| Compound | Symmetry | System | Functional | Remark | Result |
|---|---|---|---|---|---|
| titanium aluminide | No. 123 | V_Al–P complex, 8 Ti and 4 Al around P, counting Al vacancy formation relative to pure Al, P supplied by PH$_3$ with loss of H$_2$ | PBEsol on rescaled r2SCAN geometries | not checked against measurements; run without spin, though r2SCAN would give the crystal moments | solution energy without ZPE correction -0.79 eV; ΔE$_{sol}$ (with r2SCAN ZPE correction) -0.99 eV |
| H_i near the a-ZrO$_2$/a-SiO$_2$ interface | - | distance to interface 1 = 1.3 Å, in a-SiO$_2$, CN(O) = 1 at q = +1, CN(Si) = 1 at q = -1, E$_F$ - E$_{VBM}$(a-ZrO$_2$) = 0, μ referenced to H$_2$ molecules | HISS | one site in one model; the H stays a proton, with its electrons on the stack's own atoms; not checked against measurements | defect formation energy in charge state 0 1.93 eV |